Calculated properties

formula, symmetry, case, method, remark, result
InGaSe2 (indium gallium selenide), "P-6m2, #187", "Pb_Ga (next to 1 In and 3 Se), 1/12 substitution", HISS, doubtful, calculated widest DOS gap near the Fermi level EF 0.289 eV; M_tot per cell 1 μB
M'-YTaO4, -, "Ag_Ta, 1/4 substitution", DFT-PBEsol, -, substitutional energy 12.71 eV
ScZrP2 (scandium zirconium phosphide), "R-3m, #166", "(11-20) facet, 3.7 Å thick layer", DFT (r2SCAN), -, mean nearest-neighbour (NN) spacing 2.492 Å; slab thickness d between the centres of the outermost atoms 2.166 Å; shortest interatomic contact 2.483 Å
Hg5S3Se2, "C2, #5", -, PBEsol+D3(BJ), doubtful: it includes the strain energy of another functional's geometry, enthalpy of formation -0.17 eV/atom
TaNbP2 (tantalum niobium phosphide), "C2, #5", "neutral V_P (site 3 of 4), simulation box of 36 atoms", DFT-PBEsol, -, calculated electronic gap between occupied and empty levels 0.000 eV
Ba2Cu2Cr2Te5S, "Pm, #6", -, DFT (r2SCAN), -, average volume per atom 27.5 Å³ per atom
B3N2As(100) surface, "I-4m2, #119", 7.1 Å thick layer, DFT-PBEsol, doubtful, work function φ 4.03 eV
SrCaNiZn intermetallic, "R3m, #160", -, hybrid DFT (HSE06), -, calculated band gap Eg 0.00 eV
Ti3Ag, P4/nmm, "Cd substituting for Ag, 1 in 8", DFT (r2SCAN), -, substitutional energy -0.20 eV
Zn7Se2Te5, "Cm, #8", "Br_Te (site 5 of 5), 1/15 substitution", DFT (r2SCAN), -, substitutional energy 1.10 eV
Y5Ge6 (yttrium germanide), "Cmmm, #65", -, MACE-MPA-0 (machine-learned potential), doubtful: the cell is unstable against strain in DFT, bulk modulus B0 77 GPa
Ni2AgAl3 intermetallic, "P3m1, #156", "neutral V_Al (site 2 of 3), simulation box of 24 atoms", mBEEF, -, D(E) averaged from about 0.4 eV below to about 0.4 eV above EF 0.524 states/eV per atom